Computed values

With DFT (r2SCAN), we obtain for HfTaSi (Ima2) an electronic density of states near the Fermi level (within about 0.4 eV) of 0.484 states/eV per atom.

With DFT (PBEsol), we obtain for BaGa3Si (I4mm) an electronic density of states near the Fermi level (within about 0.4 eV) of 0.277 states/eV per atom.

With DFT (PBEsol), we obtain for Zn4Ga2MgAl (C2/m) (1 + 1 superlattice) an electronic density of states near the Fermi level (within about 0.4 eV) of 0.302 states/eV per atom.

Calculations on YPtSiGe (Amm2) (1 + 1 superlattice) with r2SCAN+rVV10 yield an electronic density of states near the Fermi level (within about 0.4 eV) of 0.295 states/eV per atom.

With DFT (r2SCAN), we obtain for Ca2LaGeN (P4/mmm) an electronic density of states near the Fermi level (within about 0.4 eV) of 0.059 states/eV per atom.

Calculations on Zn2Sn2PBi2Sb (P1) with DFT (PBEsol) yield an electronic density of states near the Fermi level (within about 0.4 eV) of 0.098 states/eV per atom.

Calculations on NbRuO4 (Pmn21) (2 + 2 superlattice) with DFT (LDA) yield an electronic density of states near the Fermi level (within about 0.4 eV) of 0.457 states/eV per atom.

With DFT (PBEsol), we obtain for FeNi5 (Cmmm) an electronic density of states near the Fermi level (within about 0.4 eV) of 1.037 states/eV per atom, a DOS spin polarization near E_F of -57.25 % and a maximum local spin moment of 2.764 Bohr magnetons.